{"formula": "gas-phase silylation Ir(acac)(CO)2 + SiHCl3 → Ir(SiCl3)(CO)2 + Hacac", "case": "Hacac: acetylacetone (enol), acac: acetylacetonate", "xc": "ωB97X-D3(BJ)", "S(products) − S(reactants) at 298 K and 1 bar [J/(mol K)]": 31.8, "ZPE contribution to the enthalpy of reaction [kJ/mol]": 1.4}
{"formula": "Si", "sg": "Fd-3m, No. 227", "case": "intrinsic stacking fault (ISF) on (111), using a short periodic cell", "xc": "HSE06 on r2SCAN geometries", "remark": "the same calculation in r2SCAN missed its lab check on alloys", "fault energy per unit area [mJ/m²]": 52.5}